With DD-RSH-CAM, we obtain for an Ir atom occupying a Ge lattice site in alpha-germanium(II) selenide (remark: this charge state isn't settled) an Ir–Se nearest-neighbour bond length for charge +1 of 2.49 angstrom, a Δr(Ir) from the lattice site, q = +1 of 1.02 angstrom, an Ir–Se nearest-neighbour bond length for charge 0 of 2.49 angstrom, a Δr(Ir) from the lattice site, q = 0 of 1.01 angstrom, an Ir–Ge nearest-neighbour bond length for charge -1 of 2.46 angstrom and a Δr(Ir) from the lattice site, q = -1 of 1.07 angstrom.